Simulation summary

LaZn2Sn2 [I4/mmm]
functional: DFT (r2SCAN)
unscreened Drude plasma energy: 5.50 eV
unscreened plasma energy (minimum over polarisation directions): 1.77 eV
lowest plasmon excitation energy: 12.59 eV
−ε′/ε″ (633 nm): 0.30
solar absorptance αs (opaque): 33 %
daylight transmittance of a 10 nm film: 19 %

Cu3Zn4Ga [Pmma]
functional: DFT (r2SCAN)
unscreened Drude plasma energy: 7.45 eV
unscreened plasma energy (minimum over polarisation directions): 6.87 eV
lowest plasmon excitation energy: 13.88 eV
−ε′/ε″ (633 nm): 0.42
solar absorptance αs (opaque): 24 %
daylight transmittance of a 10 nm film: 13 %

La3RhIn2Al3 [P-62m]
functional: DFT (r2SCAN)
unscreened Drude plasma energy: 2.56 eV
unscreened plasma energy (minimum over polarisation directions): 1.83 eV
lowest plasmon excitation energy: 12.69 eV
solar absorptance αs (opaque): 45 %
daylight transmittance of a 10 nm film: 23 %
width of the hyperbolic frequency range: 0.00 eV

Ca3Ir2As4 [C2/m]
functional: DFT (r2SCAN)
unscreened Drude plasma energy: 2.86 eV
unscreened plasma energy (minimum over polarisation directions): 1.32 eV
lowest plasmon excitation energy: 16.96 eV
solar absorptance αs (opaque): 52 %
daylight transmittance of a 10 nm film: 41 %
width of the hyperbolic frequency range: 0.00 eV

Ti3Ni [Pm-3n]
functional: DFT (r2SCAN)
unscreened Drude plasma energy: 2.55 eV
lowest plasmon excitation energy: 16.16 eV
−ε′/ε″ (633 nm): 0.36
solar absorptance αs (opaque): 36 %
daylight transmittance of a 10 nm film: 20 %
⟨ε2^inter⟩ (800–2500 nm): 58

ZrTi3Sb2As2 [P3m1]
functional: DFT (r2SCAN)
unscreened Drude plasma energy: 2.17 eV
unscreened plasma energy (minimum over polarisation directions): 1.83 eV
lowest plasmon excitation energy: 18.13 eV
solar absorptance αs (opaque): 48 %
daylight transmittance of a 10 nm film: 27 %
width of the hyperbolic frequency range: 0.00 eV

Ni2BiS [I-42d]
functional: DFT (r2SCAN)
unscreened Drude plasma energy: 2.92 eV
unscreened plasma energy (minimum over polarisation directions): 2.76 eV
lowest plasmon excitation energy: 18.51 eV
−ε′/ε″ (633 nm): 0.17
solar absorptance αs (opaque): 41 %
daylight transmittance of a 10 nm film: 24 %

Hf2NiC [Cmcm]
functional: DFT (r2SCAN)
unscreened Drude plasma energy: 4.20 eV
unscreened plasma energy (minimum over polarisation directions): 2.09 eV
lowest plasmon excitation energy: 17.23 eV
solar absorptance αs (opaque): 48 %
daylight transmittance of a 10 nm film: 25 %
width of the hyperbolic frequency range: 0.00 eV

Fe5Si [Cmmm]
functional: DFT (r2SCAN)
unscreened Drude plasma energy: 4.93 eV
unscreened plasma energy (minimum over polarisation directions): 4.44 eV
lowest plasmon excitation energy: 18.43 eV
−ε′/ε″ (633 nm): 0.24
solar absorptance αs (opaque): 38 %
daylight transmittance of a 10 nm film: 25 %

Pd3Cu2Au3 [Immm]
functional: DFT (r2SCAN)
unscreened Drude plasma energy: 5.55 eV
unscreened plasma energy (minimum over polarisation directions): 4.96 eV
−ε′/ε″ (633 nm): 0.49
solar absorptance αs (opaque): 34 %
daylight transmittance of a 10 nm film: 29 %
width of the hyperbolic frequency range: 0.00 eV

SrAu2In2 [P4/nmm]
functional: DFT (r2SCAN)
unscreened Drude plasma energy: 5.10 eV
unscreened plasma energy (minimum over polarisation directions): 3.81 eV
lowest plasmon excitation energy: 9.36 eV
−ε′/ε″ (633 nm): 0.98
solar absorptance αs (opaque): 30 %
daylight transmittance of a 10 nm film: 31 %

LaNiSi [P21/c]
functional: DFT (r2SCAN)
unscreened Drude plasma energy: 2.57 eV
unscreened plasma energy (minimum over polarisation directions): 2.32 eV
lowest plasmon excitation energy: 13.84 eV
solar absorptance αs (opaque): 46 %
daylight transmittance of a 10 nm film: 25 %
width of the hyperbolic frequency range: 0.00 eV

YScIr [P-62m]
functional: DFT (r2SCAN)
unscreened Drude plasma energy: 2.59 eV
unscreened plasma energy (minimum over polarisation directions): 2.47 eV
lowest plasmon excitation energy: 12.61 eV
solar absorptance αs (opaque): 49 %
daylight transmittance of a 10 nm film: 29 %
width of the hyperbolic frequency range: 0.00 eV

SrCaRh2In4 [Amm2]
functional: DFT (r2SCAN)
unscreened Drude plasma energy: 4.48 eV
unscreened plasma energy (minimum over polarisation directions): 3.33 eV
lowest plasmon excitation energy: 11.96 eV
−ε′/ε″ (633 nm): 0.34
solar absorptance αs (opaque): 40 %
daylight transmittance of a 10 nm film: 36 %

LaYBiAs [R3m]
functional: r²SCAN+rVV10
unscreened Drude plasma energy: 1.72 eV
unscreened plasma energy (minimum over polarisation directions): 1.63 eV
lowest plasmon excitation energy: 14.89 eV
solar absorptance αs (opaque): 61 %
daylight transmittance of a 10 nm film: 42 %
width of the hyperbolic frequency range: 0.00 eV

V2CoRh [P4/mmm]
functional: DFT (r2SCAN)
unscreened Drude plasma energy: 5.21 eV
unscreened plasma energy (minimum over polarisation directions): 3.97 eV
lowest plasmon excitation energy: 12.05 eV
solar absorptance αs (opaque): 36 %
daylight transmittance of a 10 nm film: 12 %
width of the hyperbolic frequency range: 0.00 eV